According to DFT-HSE06, Ga on Mg's site next to N on O's site in MgO (Fm-3m) (charge -1, spin 1/2, about C4v symmetry, nucleus: Mg with 6 O at 2.02 to 2.11 Å, 4.24 Å from the atom with the most spin, mean of 4 alike) (remark: this charge is never the stable one; the isotropic part lacks core polarization) has a principal ²⁵Mg hyperfine value (smallest in size) of -6.23 MHz, a principal ²⁵Mg hyperfine value (middle in size) of -6.24 MHz and a principal ²⁵Mg hyperfine value (largest in size) of -7.06 MHz. According to DFT-HSE06, Sn at a substitutional site adjacent to Mg at a substitutional site (SnC–MgC) in cubic diamond (C) (charge -1, spin 1/2, about C1 symmetry, nucleus: Mg with 9 C at 1.82 to 2.07 Å and 1 Sn at 2.30 Å, part of the defect, 1.82 Å from the atom with the most spin) (remark: the isotropic part lacks core polarization) has a principal ²⁵Mg hyperfine value (smallest in size) of 2.89 MHz, a principal ²⁵Mg hyperfine value (middle in size) of 3.57 MHz and a principal ²⁵Mg hyperfine value (largest in size) of 4.22 MHz. According to DFT-HSE06, a B monovacancy adjacent to Mg on the B site (VB–MgB) in BN (F-43m) (charge -1, spin 1/2, about C1 symmetry, nucleus: Mg with 4 N at 1.86 to 1.97 Å, part of the defect, 2.81 Å from the atom with the most spin) (remark: the ground state is unsure; the isotropic part lacks core polarization) has a principal ²⁵Mg hyperfine value (smallest in size) of 0.12 MHz, a principal ²⁵Mg hyperfine value (middle in size) of -0.18 MHz and a principal ²⁵Mg hyperfine value (largest in size) of 0.23 MHz. According to DFT-HSE06, Zn on the Ga site adjacent to Mg on the Ga site (ZnGa–MgGa) in beta-Ga$_2$O$_3$ (charge 0, spin 1, on the Ga site with 4 O at a mean 1.84 Å and the Ga site with 6 O at a mean 2.00 Å, about C1 symmetry, nucleus: Mg with 6 O at 2.01 to 2.13 Å, part of the defect, 2.07 Å from the atom with the most spin) (remark: the ground state is unsure; the isotropic part lacks core polarization) has a principal ²⁵Mg hyperfine value (smallest in size) of 0.83 MHz, a principal ²⁵Mg hyperfine value (middle in size) of 1.21 MHz and a principal ²⁵Mg hyperfine value (largest in size) of 1.27 MHz.